{"formula": "trigonal Zn₂BeSSe₂", "sg": "P3m1", "xc": "DFT-r2SCAN", "formation energy [eV/atom]": -0.87}